The reaction Co(iPr-amd)2 → Co(iPr-amd)* + iPr-amd* (Co(iPr-amd)2 = bis(N,N'-diisopropylacetamidinato)cobalt) on clean ruthenium (0001) surface (1.57 nm² cell) was studied in r2SCAN+rVV10 (remark: this method missed its lab check on barriers; a higher saddle may lie on the way; crowded by its periodic images), where its transition-state energy (relative to the separated reactants) equals -3.84 eV.
The reaction O-H* + MoO2Cl2 → O-MoO2Cl* + HCl at a full inhibitor layer of 3-hexyne (bound by hexyne + H* → C6H11*; 2.7 per nm²) on model native oxide of W: a-WO₃, 4.1 OH nm⁻² (1.46 nm² cell, gas at 10 Pa) was studied in transition-state theory on HSE06-D3(BJ)//r2SCAN+rVV10 (remark: not checked against measurements; from a constrained structure, not a true saddle; one patch of a glass that a learned potential made; with estimated vibrations), where its Arrhenius activation energy of the reaction from the adsorbed state (400 °C) equals 1.79 eV, its log10 of the rate constant of the reaction from the adsorbed state in s⁻¹ (400 °C) equals -1.6, its log10 of the reverse rate constant in s⁻¹ (400 °C) equals 6.8 and its log10 of the reaction probability per collision (400 °C) equals -14.3.
Within ωB97M-V//r2SCAN+rVV10, the reaction Ru(tmm)(CO)3 → RuC7H6O3* (in which the surface's O-H bond parts; Ru(tmm)(CO)3 = tricarbonyl(trimethylenemethane)ruthenium) on hydroxylated hexagonal La2O3(0001), with 10.0 OH per nm² (1.20 nm² cell) (remark: r2SCAN+rVV10 missed its lab check on barriers; the slab has a lower form; the surface has many forms, and lower ones may exist) is found to have a transition-state energy (relative to the separated reactants) of -0.01 eV.
Within optB88-vdW//r2SCAN+rVV10, the reaction Mo(PhEt)* + H2 → MoH(PhEt·H)* on hydroxylated monoclinic ZrO2(-111), with 4.5 bridging OH per nm², carrying the product of Mo(PhEt)2 → Mo(PhEt)* + PhEt (1.33 nm² cell) (remark: not checked against measurements; the path runs on past a lower product; the precursor's own reaction is doubtful) is found to have a reaction energy (from the separated reactants to the adsorbed products) of -0.33 eV.
The reaction Hf(NEtMe)4 → HfC9H24N3* + C3H8N* (Hf(NEtMe)4 = tetrakis(ethylmethylamido)hafnium) on bare NiSi(010), in the setting Pnma, whose b is the shortest axis (2.26 nm² cell) was studied in r2SCAN+rVV10 (remark: the slab has a lower form), where its N-Si distance at the transition state (a bond that the reaction forms, shortest of 3) equals 1.83 Å, its N-Si distance at the transition state (a bond that the reaction forms, longest of 3) equals 2.84 Å, its Hf-N distance at the transition state (a bond that the reaction breaks) equals 2.66 Å, its lower bound on the transition state's imaginary frequency equals 47 cm-1 and its zero-point correction to the transition-state energy (relative to the separated reactants) equals 0.20 eV.
The reaction Ru(tmm)(CO)3 → C7H5O3Ru* + H* (by C-H scission, on the surface's metal atoms; Ru(tmm)(CO)3 = tricarbonyl(trimethylenemethane)ruthenium) on molybdenum (110) surface with an ordered (2×1) oxygen adlayer in three-fold hollows at half-monolayer coverage (1.12 nm² cell) was studied in optB88-vdW//r2SCAN+rVV10 (remark: r2SCAN+rVV10 missed its lab check on barriers; a lower, reacted state exists; the saddle may be that of another motion), where its activation barrier (from the adsorbed state) equals 0.80 eV.
H2O adsorbed on a full inhibitor layer of isopropanol (bound by iPrOH + OH* → C3H7O* + H2O; 5.0 per nm²) on a-HfO₂ with a surface OH coverage of 6.7 per nm² (1.19 nm² cell, gas at 10 Pa) was studied in transition-state theory on rev-vdW-DF2//r2SCAN+rVV10 (remark: r2SCAN+rVV10 missed its lab check on layers' densities and losses; one patch of a glass that a learned potential made), where its log10 of the equilibrium fractional coverage by the intact molecule, ignoring reactions (250 °C) equals -5.7.
The reaction Si-H* + Hf(NEtMe)4 → Si-NEtMe* + HfH(NEtMe)3 (Hf(NEtMe)4 = tetrakis(ethylmethylamido)hafnium) on Si₀.₅Ge₀.₅(100)-(2×1) with the dangling bond of each dimer atom saturated by one H (1.22 nm² cell, gas at 10 Pa) was studied in transition-state theory on rev-vdW-DF2//r2SCAN+rVV10 (remark: this method missed its lab check on sticking probabilities; a lower path may exist; crowded by its periodic images; one random arrangement of the alloy; with estimated vibrations), where its log10 of the net rate per site in s⁻¹, ignoring competing reactions (150 °C) equals -5.2, its log10 of the net rate per site in s⁻¹, ignoring competing reactions (250 °C) equals -4.7, its log10 of the net rate per site in s⁻¹, ignoring competing reactions (350 °C) equals -4.4 and its log10 of the net rate per site in s⁻¹, ignoring competing reactions (450 °C) equals -4.1.
Within r2SCAN+rVV10, the reaction Ru(acac)(CO)2* + H2 → RuH(CO)2* + Hacac on TiN(111), with a full layer of O in the places of the next N, and H on one O in three, carrying the product of O-H* + Ru(acac)2(CO)2 → O-Ru(acac)(CO)2* + Hacac (1.62 nm² cell) (remark: the precursor's own reaction is doubtful) is found to have a length of the new Ru-H bond in the product of 1.57 Å.
The reaction O-H* + AlMe2(OiPr) → O-AlMe2* + iPrOH (AlMe2(OiPr) = isopropoxodimethylaluminium) at a full inhibitor layer of (dimethylamino)trimethylsilane (bound by SiMe3(NMe2) + H* → SiC3H9* + C2H7N; 2.7 per nm²) on a-Al₂O₃ with a surface OH coverage of 7.2 per nm² (1.11 nm² cell, gas at 10 Pa) was studied in transition-state theory on rev-vdW-DF2//r2SCAN+rVV10 (remark: not checked against measurements; one patch of a glass that a learned potential made; the slab has a lower form; the top may be a constrained point on the way into the layer; with estimated vibrations), where its log10 of the rate constant of the reaction from the adsorbed state in s⁻¹ (250 °C) equals 3.2, its log10 of the reverse rate constant in s⁻¹ (250 °C) equals 3.6 and its log10 of the reaction probability per collision (250 °C) equals -8.9.
The reaction Hf(NMe2)4 → C8H23HfN4* + H* (by C-H scission; Hf(NMe2)4 = tetrakis(dimethylamido)hafnium) at a full inhibitor layer of acetic acid (bound by AcOH → C2H3O2* + ½ H2; 7.2 per nm²), less one molecule per cell, on clean platinum (111) surface (1.67 nm² cell, gas at 10 Pa) was studied in transition-state theory on optB88-vdW//r2SCAN+rVV10 (remark: not checked against measurements; from a constrained structure, not a true saddle; with estimated vibrations), where its Arrhenius activation energy of the reaction from the adsorbed state (250 °C) equals 1.60 eV, its log10 of the rate constant of the reaction from the adsorbed state in s⁻¹ (250 °C) equals -2.3 and its log10 of the reaction probability per collision (250 °C) equals -10.3.
Within transition-state theory on HSE06-D3(BJ)//r2SCAN+rVV10, H2 adsorbed on amorphous Ta2O5 with 4.7 OH per nm², carrying the product of O-H* + Mo(NtBu)2(NMe2)2 → O-Mo(NtBu)2(NMe2)* + HNMe2 (1.27 nm² cell, gas at 10 Pa) (remark: not checked against measurements; one patch of a glass that a learned potential made; the reference surface relaxed to a lower form; the slab has a lower form) is found to have a log10 of the equilibrium fractional coverage by the intact molecule, ignoring reactions (250 °C) of -7.7.
Tricarbonyl(trimethylenemethane)ruthenium adsorbed on a full inhibitor layer of aniline (bound by aniline + OH* → C6H6N* + H2O; 2.7 per nm²), less one molecule per cell, on amorphous MoO₃ surface bearing 4.1 OH groups per square nanometer, a model of the native oxide on Mo metal (1.46 nm² cell) was studied in transition-state theory on rev-vdW-DF2//r2SCAN+rVV10 (remark: not checked against measurements; one patch of a glass that a learned potential made; with estimated vibrations), where its Arrhenius activation energy of molecular desorption (250 °C) equals 0.74 eV, its log10 of the rate constant of molecular desorption in s⁻¹ (150 °C) equals 8.7, its log10 of the rate constant of molecular desorption in s⁻¹ (250 °C) equals 10.4 and its log10 of the rate constant of molecular desorption in s⁻¹ (350 °C) equals 11.5.
Within transition-state theory on ωB97M-V//r2SCAN+rVV10, the reaction O-H* + LaCp3 → O-La(C5H5)2* + CpH (LaCp3 = tris(cyclopentadienyl)lanthanum) at a full inhibitor layer of (dimethylamino)trimethylsilane (bound by SiMe3(NMe2) + H* → SiC3H9* + C2H7N; 2.8 per nm²) on a-SiO₂ with a surface OH coverage of 4.1 per nm² (1.45 nm² cell, gas at 10 Pa) (remark: not checked against measurements; a spectator ligand has slipped on or left its metal; one patch of a glass that a learned potential made; the slab has a lower form; with estimated vibrations) is found to have a log10 of the net rate per site in s⁻¹, ignoring competing reactions (150 °C) of -27.0, a log10 of the net rate per site in s⁻¹, ignoring competing reactions (250 °C) of -22.2 and a log10 of the net rate per site in s⁻¹, ignoring competing reactions (350 °C) of -18.9.
Within transition-state theory on optB88-vdW//r2SCAN+rVV10, H2O adsorbed on a full inhibitor layer of diethyl sulfide (bound by Et2S → C2H5S* + C2H5*; 2.7 per nm²) on clean tungsten (110) surface (1.48 nm² cell) (remark: r2SCAN+rVV10 missed its lab check on layers' densities and losses; the reference surface relaxed to a lower form) is found to have a Arrhenius activation energy of molecular desorption (250 °C) of 0.24 eV, a log10 of the rate constant of molecular desorption in s⁻¹ (150 °C) of 12.3 and a log10 of the rate constant of molecular desorption in s⁻¹ (250 °C) of 12.9.
Within rev-vdW-DF2//r2SCAN+rVV10, RuO4 adsorbed on a full inhibitor layer of octylphosphonic acid (bound by OctPO3H2 → PC8H18O3* + ½ H2; 5.4 per nm²), less one molecule per cell, on clean copper (111) surface (1.48 nm² cell) (remark: not checked against measurements; it binds more strongly between the inhibitors; the reference layer relaxed to a lower form) is found to have a molecular adsorption energy (negative if bound) of -0.45 eV.
The reaction RuCp2 → Ru(C5H5)* + C5H5* (RuCp2 = bis(cyclopentadienyl)ruthenium) on clean TiC(100) (1.21 nm² cell) was studied in optB88-vdW//r2SCAN+rVV10 (remark: r2SCAN+rVV10 missed its lab check on barriers; a lower path may exist; a structure isn't fully relaxed; the path was followed in a higher electronic state), where its activation barrier (from the adsorbed state) equals 2.03 eV and its transition-state energy (relative to the separated reactants) equals 1.33 eV.
Within transition-state theory on rev-vdW-DF2//r2SCAN+rVV10, the reaction [C4H9S]* + MoCl5 → Cl* + [C4H9S]MoCl4 at a full inhibitor layer of butanethiol (bound by BuSH + OH* → C4H9S* + H2O; 3.8 per nm²) on disordered RuO2 layer on Ru(0001), with 3.8 OH per nm² (a model of ruthenium's native oxide) (1.57 nm² cell, gas at 10 Pa) (remark: not checked against measurements; an unconfirmed saddle; its electronic state is in doubt; one patch of a glass that a learned potential made; with estimated vibrations) is found to have a log10 of the reverse rate constant in s⁻¹ (400 °C) of 9.8 and a log10 of the reaction probability per collision (400 °C) of -1.1.
Within transition-state theory on r2SCAN+rVV10, the reaction Ru(tmm)(CO)3 → C7H5O3Ru* + H* (by C-H scission, and then H2O leaves to the gas; Ru(tmm)(CO)3 = tricarbonyl(trimethylenemethane)ruthenium) at a full inhibitor layer of (dimethylamino)trimethylsilane (bound by SiMe3(NMe2) + H* → SiC3H9* + C2H7N; 2.8 per nm²), less one molecule per cell, on native oxide of Co metal (wurtzite CoO(0001) model, 5.7 bridging OH groups per nm²) (1.40 nm² cell, gas at 10 Pa) (remark: not checked against measurements; with estimated vibrations) is found to have a log10 of the rate constant of desorption of the gaseous product in s⁻¹ (250 °C) of 8.1 and a log10 of the reaction probability per collision (250 °C) of -9.7.
The reaction MoCl5 → MoCl4* + Cl* at a full inhibitor layer of (dimethylamino)trimethylsilane (bound by SiMe3(NMe2) → SiC5H14N* + ½ H2; 2.0 per nm²) on clean rhodium (111) surface (0.99 nm² cell) was studied in r2SCAN+rVV10 (remark: an unconfirmed saddle; r2SCAN+rVV10's magnetism here may be an artefact; the inhibitors move aside, over an unknown barrier), where its Bader charge of the reacting Mo atom at the transition state equals 1.56 e and its Bader charge of the reacting Cl atom at the transition state equals -0.48 e.
The reaction HfCl4 → HfCl3* + Cl* at a full inhibitor layer of 3-hexyne (bound by hexyne → C6H9* + ½ H2; 3.2 per nm²) on distorted cubic TaN(100), bare (1.54 nm² cell, gas at 10 Pa) was studied in transition-state theory on rev-vdW-DF2//r2SCAN+rVV10 (remark: not checked against measurements; from a constrained structure, not a true saddle; its electronic state is in doubt; the ideal slab's distortion is peculiar to this cell; the inhibitors move aside, over an unknown barrier; the product can fall back, so it assumes a further step that takes 1 s; with estimated vibrations), where its log10 of the net rate per site in s⁻¹, ignoring competing reactions (150 °C) equals -24.1, its log10 of the net rate per site in s⁻¹, ignoring competing reactions (250 °C) equals -22.2 and its log10 of the net rate per site in s⁻¹, ignoring competing reactions (350 °C) equals -20.9.
The reaction Ru(dmbd)(CO)3 → RuC9H10O3* (in which the surface's O-H bond parts; Ru(dmbd)(CO)3 = tricarbonyl(2,3-dimethylbutadiene)ruthenium) on hydroxylated wurtzite ZnO(0001), with 5.6 bridging OH per nm² (1.08 nm² cell) was studied in HSE06-D3(BJ)//r2SCAN+rVV10 (remark: r2SCAN+rVV10 missed its lab check on barriers; a lower, reacted state exists; the polar slab has an unscreened field), where its activation barrier (from the adsorbed state) equals 0.63 eV.
MoO2Cl2 adsorbed on a full inhibitor layer of butanethiol (bound by BuSH + NH2* → C4H9S* + NH3; 3.4 per nm²) on Si(100)-(2×1) with one Si–NH₂ and one Si–H per dimer and all Si–NH₂ sites along the same edge of the row (1.18 nm² cell, gas at 10 Pa) was studied in transition-state theory on HSE06-D3(BJ)//r2SCAN+rVV10 (remark: not checked against measurements; with estimated vibrations), where its log10 of the equilibrium fractional coverage by the intact molecule, ignoring reactions (400 °C) equals -9.6.
Tetrakis(dimethylamido)hafnium adsorbed on β-Si₃N₄(0001) functionalized with Si-H (6.0 nm⁻²) and NH (6.0 nm⁻²) (1.50 nm² cell) was studied in HSE06-D3(BJ)//r2SCAN+rVV10 (remark: not checked against measurements), where its molecular adsorption energy (negative if bound) equals -0.99 eV.